Simulation summary

Formula; Case; Functional; Remark; Shortest Bi-Bi distance in the cluster [angstrom]; Shortest distance to a surface N atom [angstrom]; net Bader charge of the cluster [e]; Total Hirshfeld spin moment of the cluster [Bohr magnetons]; Cluster–substrate binding energy excluding the relaxation of the detached cluster (positive = bound) [eV]
adsorbed bismuth cluster of 3 atoms on clean ZrN(100); most stable structure that is 3D or stands on the surface; r2SCAN+rVV10; the program warned about an electronic state; 2.91; 3.00; -1.04; 0.9; 3.23